Simulation summary

We ran r2SCAN+rVV10 on a loss peak (mostly the Si-O stretch of O bonded to Hf and Si) in the infrared difference spectrum (after less before, reacting groups only, field normal to the surface, 20 cm-1 line width) of the step Hf-O-H* + Hf(NMe2)4 → Hf-O-Hf(NMe2)3* + HNMe2 (earlier: HfCl4 binds at O-H and loses Cl as HCl, then H2O replaces the grafted group's Cl with OH, releasing HCl (three times)) on OH-terminated α-cristobalite SiO2(101) with 4.9 single Si-OH groups per nm² (cell area 1.6 nm²) (remark: not checked against measurements; the product may have lower forms) and found that its IIR lost per cell (one line of equal height) is 120 km/mol.

When the reaction O-H* + O-SiH(NMe2)2* → (O)2SiH(NMe2)* + HNMe2 (later ligand exchange; following O-H* + SiH(NMe2)3 → O-SiH(NMe2)2* + HNMe2; the grafted Si is bonded to one O of the surface) on hydroxylated monoclinic HfO2(001), with 7.6 bridging OH per nm² (1.06 nm² cell) is calculated with r2SCAN+rVV10, the ZPE correction to the forward activation energy is 0.00 eV and the change in zero-point energy on reaction to the separated products is -0.03 eV.